Calculated properties

- Zr6Fe7 (R-3m): PET-OMat-S (machine-learned potential) bulk modulus 111 GPa
- Ru3Co5Ni2 (Amm2, orthorhombic): SevenNet-l3i5 (machine-learned potential) bulk modulus 252 GPa
- SrCaAg2F8 (I422): SevenNet-l3i5 (machine-learned potential) bulk modulus 61 GPa
- NiTaTi2 (P4/mmm, tetragonal): SOGGA (remark: doubtful: it relaxed to a cell whose proportions differ from the given one's by over 8%) bulk modulus 165 GPa
- Ga2Co3 (P4/mmm, tetragonal): PET-OMat-S (machine-learned potential) bulk modulus 172 GPa
- Zr2HfN3 (P2_1/m, monoclinic): r2SCAN bulk modulus 267 GPa
- Zr3Ni4As2Sb2 (I-42m): SevenNet-0 (machine-learned potential) bulk modulus 117 GPa
- PtIr2Co3Ti2 (C2/m, monoclinic): MACE-MPA-0 (machine-learned potential) bulk modulus 238 GPa
- Pd2Au2Al (I4/mmm): PBEsol bulk modulus 177 GPa
- ZnSc2Mg (P4/mmm, tetragonal): PBEsol bulk modulus 61 GPa
- Ca2NH (Fd-3m, cubic): r2SCAN bulk modulus 59 GPa
- Zn3HgS3Se (R3m, rhombohedral): Stillinger-Weber (force field) bulk modulus 82 GPa